Simulation summary

rMS-RPBEl run on CoZnSb in F-43m, Pb substituting for Sb, 1 in 8 finished: electronic DOS in a window of about ±0.4 eV centered on the Fermi energy = 0.720 states/eV per atom
PBEsol+DMFT run on NiSnO3 in R3c finished: largest persistent d-electron local moment in the paramagnet = 1.880 Bohr magnetons, max. instantaneous d moment = 1.913 Bohr magnetons
hybrid DFT (HSE06) run on mitrofanovite Pt₃Te₄, Ir_Pt (next to 3 Pt and 3 Te), 1 of 12 replaced finished: ΔE_sub = 0.85 eV
HSE12s run on Ga₆Hg₃AgBa₂ in P6̄m2 finished: calculated band gap = 0.00 eV
DFT (PBEsol) run on W6IrCo in Pm-3, neutral Ir-on-W antisite, 32-atom cell finished: electronic DOS in a window of about ±0.4 eV centered on the Fermi energy = 0.995 states/eV per atom, cell spin magnetic moment = 0.000 Bohr magnetons, maximum site-projected spin moment = 0.000 Bohr magnetons
PET-OMat-S (machine-learned potential) run on NiIr₇Fe₄ in P3̄m1 finished: incompressibility = 153 GPa
DFT (r2SCAN) run on tetragonal TiPbO₃ in P4mm, Ta_Pb, 1 of 8 replaced (remark: doubtful: a label or description may not fit the structure that was computed) finished: average distance from the dopant site to its 8 nearest neighbors = 2.499 Å
WC run on MgScHf in P4/nmm, (100) surface, 6.3 Å film (remark: doubtful: it includes the strain energy of another functional's geometry) finished: surface energy σ = 1.56 J/m²
DFT (PBEsol) run on Sn₂Mn₂Cu in Pmma, Al_Sn (6-fold site), 12.5% Al substitution finished: electronic DOS in a window of about ±0.4 eV centered on the Fermi energy = 0.635 states/eV per atom, spin polarization near the Fermi level = -3.65 %, cell spin magnetic moment = 16.01 Bohr magnetons, maximum site-projected spin moment = 2.360 Bohr magnetons
PET-OMat-S (machine-learned potential) run on HfSn2S6 in P-3m1, neutral Li interstitial, 36-atom cell, from the pure elements (remark: doubtful: it includes the strain energy of another functional's geometry) finished: energy of formation = -1.72 eV
DFT (r2SCAN) run on HfLaP₂ in R3̄m, Bᵢ⁰, 28-atom supercell, referenced to the pure elements finished: energy of formation = 2.00 eV
v2-sregTM run on IrMn₃(111) surface in Pm3̄m, film thickness 8.2 Å (remark: doubtful) finished: calculated band gap = 0.00 eV [expt.: bulk IrMn3 (L12 (AuCu3 type), Pm-3m): band gap = 0 eV (metallic, no gap)]
hybrid DFT (HSE06) run on Ba3Au2Zn2P4 in P-3m1 finished: electronic DOS in a window of about ±0.4 eV centered on the Fermi energy = 0.096 states/eV per atom
HISS run on W₂VSi₆(001) surface in C222, film thickness 12.9 Å (remark: doubtful: it includes the strain energy of another functional's geometry) finished: surface energy σ = 2.48 J/m²
DFT (r2SCAN) run on alpha-Ga2O3 in R-3c, Au substituting for Ga, 1 in 16 finished: cell spin magnetic moment = 2 Bohr magnetons, maximum site-projected spin moment = 0.905 Bohr magnetons
DFT (PBEsol) run on Ce₄TeSe₃F₄ in I4mm finished: electronic DOS in a window of about ±0.4 eV centered on the Fermi energy = 2.338 states/eV per atom, spin polarization near the Fermi level = 87.42 %, maximum site-projected spin moment = 0.942 Bohr magnetons, mixing energy relative to CeTeF and CeSeF in the P4/nmm structure = 21.99 meV per atom